DFT results

With transition-state theory on ωB97M-V//PBE0-D3(BJ), we obtain for the gas-phase reaction SbH2(NHtBu) → SbH + tBuNH2 (remark: not checked against measurements; the products need a change of spin) a base-10 logarithm of the high-pressure limiting rate constant (in s⁻¹) at 200 °C of -6.9, a base-10 logarithm of the high-pressure limiting rate constant (in s⁻¹) at 300 °C of -3.3 and a base-10 logarithm of the high-pressure limiting rate constant (in s⁻¹) at 400 °C of -0.9.

Calculations on MoO2(ads) → MoO(ads) + O(ads) on Si-terminated Mo3Si(110) with r2SCAN+rVV10//rev-vdW-DF2 (remark: the same calculation in rev-vdW-DF2 missed its lab check) yield an activation energy from the adsorbed reactant of 1.28 eV.

With r2SCAN+rVV10//rev-vdW-DF2, we obtain for the reaction CH3C* → CH3* + C* on Si-terminated TiSi(210) (axes b < c < a) (remark: not checked against measurements; the surface itself rearranges) a reaction energy at infinite separation of the adsorbed species of 1.03 eV.

With BEEF-vdW on rev-vdW-DF2 geometries, we obtain for an ordered monolayer of the thiol C2H6S (R-SH → RS* + ½ H2, R = ethyl) on adsorbate-free Cu(100) surface (4.51 × 10¹⁴ molecules/cm², 2 per cell) (remark: not checked against measurements) a work function Φ of the uncoated substrate of 4.73 eV.

Calculations on an O atom (neighbours Ga at 1.85 Å (which has 4 O), Zn at 1.87 Å (3 O), Ga at 2.13 Å (5 O), In at 2.28 Å (6 O)) in low-density a-InGaZnO4 model with ρ = 5.53 g·cm⁻³ (no defects, quench #3, broadening = 1 eV, energy calibrated to expt. ZnO peak) with r2SCAN with a full core hole (remark: such values missed their lab check; a learned potential made the glass) yield a rising-edge energy at 0.25 Mb in the O K-edge absorption spectrum of 532.75 eV, an O K-edge absorption centroid position in the 528–548 eV window of 538.81 eV, an energy of the 1st of 2 peaks in the oxygen K-edge X-ray absorption spectrum of 534.5 eV and an O K-edge absorption peak energy (2nd of 2 peaks) of 538.8 eV.

Calculations on a gain peak (mostly the Ge-H stretch of GeH bonded to Ge and Si) in the infrared difference spectrum (after less before, reacting groups only, field normal to the surface, 20 cm-1 line width) of the step GeH3* → GeH* + H2(g) (at the two atoms of one dimer (Ge-GeH3 and Ge-H)) on Si (001) (2×1 phase, H-capped elsewhere) (2.4 nm² surface cell) with r2SCAN+rVV10 (remark: the product may have lower forms) yield a harmonic frequency of 1806 cm^-1.

Calculations on the aqueous-phase reaction between H2O2 and SiH(SiH3)3 forming H2O and SiH(SiH3)2(OSiH3) (1 molar in pure water, molecules treated as undissociated, explicit solvent omitted) with ωB97M-V/C-PCM//B3LYP-D4 (remark: checked against only a few measurements) yield a Δ_rG(25 °C) of -480.0 kJ/mol.

With r2SCAN, we obtain for a hafnium-site vacancy (VHf) in ferroelectric orthorhombic HfO2 (charge-state-specific ground-state geometry) (remark: a doubtful state; not checked against measurements) a relaxation volume ΔV_rel of the -4 charge state, Fermi energy at the valence band edge of 10.8 Å3, a relaxation volume (charge state -4, electron reservoir at the CBM) of 3.7 Å3, a dE_f/dε_∥ ((001) biaxial strain, tension positive, charge state -4, E_F = E_VBM) of -151 meV/% and a formation energy change per unit tensile strain under [100] uniaxial stress, q = -4, E_F at the valence band maximum of 19 meV/%.

Calculations on the gas-phase electron–HCOOH collision process yielding the HOCH⁺ fragment ion, a neutral O atom and 2 free electrons (parent molecule: formic acid) with ωB97M-V//ωB97X-D3(BJ) yield a 0 K thermochemical threshold energy of 16.37 eV.

With RPBE//rev-vdW-DF2, we obtain for cyclo[C(CHC)CCCHCHCH]_ad → CCHCHCHC(C)CHC_ad on the (0001) surface of Ru an activation energy from the adsorbed reactant of 0.96 eV.

Calculations on the reaction CH2OH* → CHOH* + H* on Al-terminated γ-TiAl(110) with r2SCAN+rVV10//rev-vdW-DF2 (remark: the same calculation in rev-vdW-DF2 missed its lab check; the slab's lower magnetic state isn't used) yield an activation energy from the adsorbed reactant of 0.93 eV.

With ωB97X-D3(BJ), we obtain for the gas-phase reaction MoF6 + Si(OH)(NH2)3 → Mo(OSi(NH2)3)F5 + HF (second reactant: a molecular model of a silanol on nitride; surface modeled: silicon nitride) an activation entropy at 298 K and 1 bar relative to the separated reactants on the singlet surface of -178.7 J/(mol K) and a ZPE(TS) − ΣZPE(isolated reactants) for the singlet path of -2.8 kJ/mol.

With r2SCAN+rVV10//rev-vdW-DF2, we obtain for bond cleavage in Mo(NH)(CO)* yielding MoN(CO)* and H* on the Mo/N-terminated (001) facet of β-phase Mo2N (remark: this method puts whole depositions too far uphill) a reaction energy at infinite separation of the adsorbed species of 0.38 eV.

Calculations on the gas-phase dissociative electron attachment e⁻ + GeMe3(OtBu) → GeMe3⁻ + OtBu with B2GP-PLYP-D3(BJ)//ωB97X-D3(BJ) (remark: not checked against measurements) yield a 0 K thermochemical threshold energy of 2.95 eV.

Calculations on InGaZnO4 (R3m) containing 3.1×10²¹ cm⁻³ of Sb_Zn defects (25% of Zn sites) (Ga/Zn layer-ordered crystal, periodic neutral dopants on C_s sites, pristine r2SCAN cell, no SOC) with TASK on r2SCAN geometries (remark: not checked against measurements; its carriers are neither clearly free nor bound) yield a relative conduction band velocity at E_F assuming one electron per dopant (doped over undoped, with the dopant-array band-folding correction) of 0.80, an unfolded conduction-band spectral weight at the Fermi level expected for one electron per dopant of 61 %, a fraction of conduction-band weight on antimony at the level one electron per dopant would fill to of 15 % and a wavefunction weight of the undoped conduction band on the replaced atom, at the nominal Fermi level for one electron per impurity atom of 1.9 %.

Calculations on the reaction Mo(NtBu)2(NMe2)2 → Mo(NtBu)(NMe2)2* + NtBu* (Mo(NtBu)2(NMe2)2 = bis(tert-butylimido)bis(dimethylamido)molybdenum) at a full inhibitor layer of aniline (bound by aniline → C6H6N* + ½ H2; 2.0 per nm²) on W(110) (clean surface) (surface cell area 1.48 nm²) with rev-vdW-DF2//r2SCAN+rVV10 (remark: not checked against measurements) yield a reaction energy to the adsorbed products, relative to the separated reactants of -0.93 eV.